{"formula": "hexagonal Pd2Si", "sg": "P6_3/mmc, #194", "case": "at 3 gigapascals", "xc": "r2SCAN", "density of states within about 0.2 eV of the Fermi level [states/eV per atom]": 0.416}
{"formula": "tetragonal HfZrCu2Si4", "sg": "P4mm, #99", "xc": "PBEsol", "density of states within about 0.2 eV of the Fermi level [states/eV per atom]": 0.395}
{"formula": "monoclinic SnSi2CGe2", "sg": "Cm, #8", "case": "-1.2% isotropic strain within the (001) plane", "xc": "r2SCAN", "remark": "doubtful", "density of states within about 0.2 eV of the Fermi level [states/eV per atom]": 0.142}
{"formula": "Ti2TaVSi4", "sg": "Pmmm", "xc": "PBEsol", "density of states within about 0.2 eV of the Fermi level [states/eV per atom]": 0.540, "shear modulus (Hill average) [GPa]": 72.68, "Young's modulus (Hill average) [GPa]": 189.7, "Poisson's ratio (Hill average)": 0.305, "longitudinal speed of sound in a polycrystal [km/s]": 6.341, "transverse speed of sound in a polycrystal [km/s]": 3.359}